Simulation summary

Ni3Si (Pm-3m, #221), Sn interstitial defect by optB86b-vdW on r2SCAN geometries (remark: not checked against measurements; a lower, disordered structure isn't counted; it pushes an atom of Ni off its site) → solution energy (against bulk Sn) 4.77 eV
bare Ni(111), surface Ni atom (bonded to 9 Ni, and to C of the adsorbate; 0.1 Å above the adsorbate-free surface's top heavy atom) beside the adsorbed product of the step ZnEt2 → ZnEt* + Et*, coverage 1.20 per nm² by RPBE ΔSCF on r2SCAN+rVV10 geometries (remark: its lab check passed, but had no case like this; the product may have lower forms; about the mean of a spin-split line) → core-level Ni 2p3/2 binding-energy shift (relative to the substrate's own line) -0.05 eV
layered hexagonal (held flat) ZnO with Ca on 25% of the cation sites, clamped to the wurtzite phase's (0001) plane at +3% biaxial strain, one quasi-random Zn36Ca12O48 cell by DFT-PBEsol (remark: not checked against measurements) → lattice constant a 3.466 Å, lattice constant c 4.688 Å
clean GaAs(111)A-2×2, neutral N atom on As's site, 1.66 nm² cell by r2SCAN+rVV10 (remark: this method missed its lab check) → segregation energy from the sixth atomic layer to the second atomic layer (a fourfold site) (negative if favourable) 0.19 eV, segregation energy from the sixth atomic layer to the second atomic layer (a threefold site) (negative if favourable) -0.33 eV, segregation energy from the sixth atomic layer to the fourth atomic layer (negative if favourable) 0.15 eV
adsorbate-free β-Si3N4(0001), C atom (in C2H5; bonded to 3 H and C) of reacted C2H6 (split into C2H5 (on Si) and H (on N)), at a coverage of 0.67/nm² by r2SCAN ΔSCF on r2SCAN+rVV10 geometries (remark: not checked against measurements; the surface is metastable, as it has a lower form; other products may be lower) → core-level C 1s binding-energy shift (relative to C bonded to 3 H and C in gaseous C2H6) -0.81 eV, initial-state part of the C 1s shift (relative to C bonded to 3 H and C in gaseous C2H6) 0.51 eV, final-state (screening) part of the C 1s shift (relative to C bonded to 3 H and C in gaseous C2H6) -1.32 eV
amorphous oxide of In and Ga in the atomic ratio 2:1, In atom (bonded to 6 O at 2.08 to 2.52 Å), quenched, defect-free, sample ID 4 by r2SCAN with semicore states (remark: such values missed their lab check, which had only other elements; a learned potential made the glass) → quadrupole coupling C_Q of ¹¹⁵In 336 MHz
HfSiO4 (I41/amd), Mn on Hf's site, charge +2, spin 5/2, about Cs symmetry, nucleus: O with 1 Si at 1.72 Å and 1 Mn at 2.07 Å, 2.07 Å from the atom with the most spin by r2SCAN on HSE06 geometries (remark: in a test radical the isotropic part was over 25% off the all-electron value) → isotropic ¹⁷O hyperfine coupling a -32.7 MHz, axial ¹⁷O hyperfine coupling b (A∥ = a + 2b) 10.0 MHz
Hf-substituted ZnO in the rocksalt structure (cation-site occupancy: 2.08% Hf, 2.08% compensating vacancies), stress-free, Zn46HfO48 SQS supercell, one configuration by HSE06 on r2SCAN+rVV10 geometries (remark: not checked against measurements) → highest filled level relative to the wurtzite phase's (aligned at the anions) -0.24 eV, lowest empty level relative to the wurtzite phase's (aligned at the anions) 0.23 eV
the gas-phase protolysis TaCp(CO)4 + PH3 → Ta(PH2)(CO)4 + CpH by PBE0-D3(BJ)//ωB97X-D3(BJ) (remark: the same calculation in ωB97M-V missed its lab check on activation energies; the saddle lies below the separated products) → activation enthalpy at 298 K (from separated reactants, singlet path) 177.1 kJ/mol
OH-terminated α-cristobalite SiO2(101) bearing 4.9 single Si–OH groups per square nanometer, Si atom (in C2H9N2Si; bonded to H and 2 N, and to O of the surface) of the adsorbed product of the step O-SiH(NMe2)2* + NH3 → O-SiH(NH2)(NMe2)* + HNMe2 (earlier: SiH(NMe2)3 binds at O-H and loses NMe2 as HNMe2), at a coverage of 0.61/nm² by r2SCAN on r2SCAN+rVV10 geometries (remark: the product may have lower forms) → Bader charge of Si (ground state) 3.01 e, Bader charge of Si (with the core hole, counting its charge) 2.87 e, adsorbate's gain of Bader electrons with the core hole (which overstates the charge transfer) 0.23
monoclinic ZrO2 (P2_1/c, #14), complex formed by a C dopant on an O site and an Al dopant on a Zr site, charge +2, spin 1/2, on the O site with 3 Zr at a mean 2.09 Å, about C1 symmetry, nucleus: Zr with 7 O at 2.08 to 2.30 Å, 3.21 Å from the atom with the most spin by DFT-HSE06 (remark: the isotropic part lacks core polarization) → axial ⁹¹Zr hyperfine coupling b (A∥ = a + 2b) -2.48 MHz
bare Si0.5Ge0.5(100) with buckled dimers (p(2×2)), etch step (*Ge)(*GeCl)(*Si)SiCl → the surface without it + SiCl2(g) (SiCl2 leaving, with its neighbour's Cl; once the site has reacted with 1 Cl2), 1.22 nm² surface cell by RPBE//r2SCAN+rVV10 (remark: r2SCAN+rVV10 missed its lab check on barriers; for the first to leave a perfect terrace; one random arrangement of the alloy; the products lie above the transition state; the saddle covers only part of the step) → activation barrier 1.68 eV, overall barrier (largest rise from any state to a later one, desorption included) 2.99 eV
Mo3Si (Pm-3n, #223), V_Si–S complex by DFT-r2SCAN (remark: not checked against measurements) → log10 of the vacancies per host atom needed to trap half of the S (100 °C) -93.0, log10 of the vacancies per host atom needed to trap half of the S (400 °C) -51.6, log10 of the vacancies per host atom needed to trap half of the S (800 °C) -32.4
ZnEt2 adsorbed on bare α-Al2O3(1-102), non-dissociative adsorption, θ = 0.82 nm⁻² by r2SCAN+rVV10 → deformation energy of the surface 0.29 eV, deformation energy of the adsorbate 0.49 eV, interaction energy of the deformed adsorbate and surface -2.46 eV, nonlocal dispersion term of the adsorption energy -0.56 eV
the gas-phase protolysis Ir(acac)(cod) + (CH3)2NNH2 → Ir(CH3N(CH3)NH)(cod) + Hacac, Hacac: acetylacetone (enol), acac: acetylacetonate, cod: 1,5-cyclooctadiene by transition-state theory with Eckart tunneling on PBE0-D3(BJ)//ωB97X-D3(BJ) (remark: the same calculation in ωB97M-V missed its lab check on rates) → log10 of the rate constant in cm³ molecule⁻¹ s⁻¹ (100 °C, high-pressure limit) -25.2, log10 of the rate constant in cm³ molecule⁻¹ s⁻¹ (200 °C, high-pressure limit) -23.3, log10 of the rate constant in cm³ molecule⁻¹ s⁻¹ (300 °C, high-pressure limit) -22.0, log10 of the rate constant in cm³ molecule⁻¹ s⁻¹ (400 °C, high-pressure limit) -21.0
amorphous In-Ga-Zn-O (In:Ga:Zn = 1:4:1), Ga atom (neighbours O at 1.81, 1.84, 1.88 and 1.98 Å; nearest metal Zn at 2.82 Å; 2.61 Å from the defect) at interstitial H (charge +1; as a hydroxyl; nearest metals Ga at 2.5 Å, Ga at 2.6 Å, Ga at 2.6 Å, Ga at 3.1 Å and Ga at 3.2 Å) by HSE06 on r2SCAN geometries (remark: such values missed their lab check; a learned potential made the glass; the sign means little, as η is near 1) → quadrupole coupling C_Q of ⁷¹Ga -26.3 MHz, field-gradient asymmetry η 0.94
ordered AlSb0.125As0.875 (F-43m, #216), Fe dopant on an Al site, ordered-alloy host, Wyckoff position 16e, coordinated by 3 As and 1 Sb (mean bond length 2.49 Å) by DFT-r2SCAN → Bader charge of the Fe atom (defect charge 0) 0.78 e, Bader charge of the Fe atom (defect charge -1) 0.68 e
aqueous species Sr(C3H3O4)(H2O)6⁺, dodecahedral, singlet, ligand bound by 2 carboxyl O, protonated at carboxyl O; ligand, in any protonation state: malonate by B3LYP-D4/C-PCM with no outer waters → O-H bond length of the most positive H 0.969 Å, zero-point energy 536.1 kJ/mol, coordination number of Sr 8
gaseous BF, name: boron monofluoride by binary-encounter-Bethe (BEB) theory on G0W0 levels//ωB97X-D3(BJ) (remark: not checked against measurements) → total electron-impact ionization cross section at 100 eV 2.89 Å², total electron-impact ionization cross section at 200 eV 2.45 Å², total electron-impact ionization cross section at 500 eV 1.54 Å², total electron-impact ionization cross section at 1000 eV 0.961 Å²
the reaction 6 AlH3(N(CH3)3)(g) + PtF6(g) → Pt(s) + 6 AlF(g) + 6 N(CH3)3(g) + 9 H2(g) by ωB97M(2) with measured sublimation enthalpies (remark: the same calculation in ωB97M-V missed its lab check) → reaction enthalpy at 298 K -9.63 eV
aqueous Si-N bond scission in Si(NHSiH3)2F-NHSiH3 (a cluster representing silicon nitride) by H3PO4 in the presence of H3O⁺, 3 extra explicit H2O, [preassociated etchant] = 1 M, associative mechanism by r2SCAN-D4/SMD//B3LYP-D4 (remark: this method missed its lab check) → Gibbs energy of the reactant complex relative to the separated reactants (25 °C) 22.7 kJ/mol, Gibbs energy of the first transition state relative to the separated reactants (Si-O forms, 25 °C) 32.4 kJ/mol, Gibbs energy of the intermediate relative to the separated reactants (adduct, 25 °C) -0.6 kJ/mol, Gibbs energy of the second transition state relative to the separated reactants (Si-N breaks, 25 °C) 8.2 kJ/mol, Gibbs energy of the product complex relative to the separated reactants (25 °C) -40.3 kJ/mol
wurtzite Al0.75Sc0.25N with Zr on 6.25% of the cation sites and compensating vacancies on 2.08% of the cation sites, (0001) film at 0% biaxial strain, one quasi-random Al32Sc12Zr3N48 cell, uniform polarization reversal through the layered hexagonal structure by HSE06 on r2SCAN+rVV10 geometries → computed band gap (at the transition state) 2.7 eV
amorphous In-Ga-Zn-O (In:Ga:Zn = 1:3:6), Zn atom (bonded to 4 O at 1.91 to 2.08 Å), quenched, defect-free, sample ID 6 by r2SCAN with semicore states (remark: such values missed their lab check; a learned potential made the glass) → quadrupole coupling C_Q of ⁶⁷Zn -23.7 MHz
additional O atom in a-Ni50Ta50, average over simulation cells, zero-point energy not included by DFT-r2SCAN (remark: not checked against measurements; the glass itself settled at a site, which makes this unsure; a most stable site has a host atom moved to another place, and a lower one may have been missed; a learned potential made the glass) → solution energy at the most stable site (per atom, from triplet O2 gas) -4.01 eV
unsupported 5-cation-layer (111) slab cleaved from ferroelectric o-HfO2 (Pca21), c as the polar axis, 1×2 slab, 1 O²⁻ removed from the negative side and placed on the positive side in each 90 Å² cell by r2SCAN+rVV10 (remark: not checked against measurements) → surface stress along the cell's 7.11 Å edge (positive if tensile) 4.30 N/m, surface stress perpendicular to the cell's 7.11 Å edge (positive if tensile) 2.91 N/m, magnitude of the shear surface stress along the cell's 7.11 Å edge 0.06 N/m
Si(100) p(2×2) with buckled dimers and no adsorbates, reaction Zr(NEtMe)4 → Zr(NEtMe)3* + NEtMe* (dissociative adsorption), 1.18 nm² supercell by HSE06-D3(BJ)//r2SCAN+rVV10 (remark: crowded by its periodic images; its k-points omit Γ, so the gap may be too wide; the saddle covers only a later part of the step) → computed gap of the thin slab with its surface states (at the transition state) 0.94 eV
gaseous VCl3(NEt2), name: trichloro(diethylamido)vanadium by PBE0-D3(BJ)//ωB97X-D3(BJ) (remark: not checked against measurements; the double hybrid and the other functionals disagree; the ion is at best metastable) → adiabatic ionization energy 8.19 eV
tetragonal (P42/nmc) ZrO2 with Sc on 6.25% of the cation sites and Mo on 3.12% of the cation sites, stress-free, one quasi-random Zr29Sc2MoO64 cell by DFT (LDA) (remark: the same calculation in r2SCAN+rVV10 missed its lab check) → energy relative to the polar Pca21 phase 2.8 meV per formula unit
trimethylchlorosilane (TMCS) adsorbed on clean Nb(110), non-dissociative adsorption, θ = 0.81 nm⁻² by vdW-DF2 (remark: at best metastable, as a reacted form is lower in r2SCAN+rVV10) → shortest bond from adsorbate Cl to surface Nb 2.94 Å
amorphous oxide of Ga and Zn in the atomic ratio 1:2, O atom (bonded to 1 Ga and 3 Zn; 2.73 Å from the defect) at an O vacancy holding two H (charge 0; as two H on metals; the missing O was bonded to 1 Ga and 3 Zn; nearest metals Zn at 2.0 Å, Ga at 2.2 Å, Zn at 2.3 Å, Zn at 2.3 Å and Ga at 3.3 Å) by HSE06 on r2SCAN geometries (remark: such values missed their lab check; a learned potential made the glass) → quadrupole coupling C_Q of ¹⁷O 2.53 MHz
Cd/1H-MoSe2 monolayer with one upper-face Se monovacancy (one Cd atom, no substrate), at the first-order saddle point of the penetration path by r2SCAN+rVV10 → height above the sheet's mid-plane -1.88 Å, Bader charge of Cd 0.54 e, Hirshfeld moment of Cd 0.07 μB, net spin moment 2 μB, shortest Cd-Se distance 2.38 Å, shortest Cd-Mo distance 2.69 Å
a Si vacancy near the interface of Al2O3 on Si(001), 0.4 Å into the Si from interface 2, the lower (001) face of Si against Al2O3, at a site bonded to 2 O + 2 Si by DFT-HSE06 (remark: one site in one model; one charge is only metastable; includes a wider rearrangement of the stack; the carrier is trapped on other atoms nearby; its rebonding leaves an atom further out short of a bond; not converged with the cell's size; this method missed its lab check) → transition level above valence band of amorphous Al2O3 (+1/0) 3.18 eV, transition level below conduction band of amorphous Al2O3 (+1/0) 2.26 eV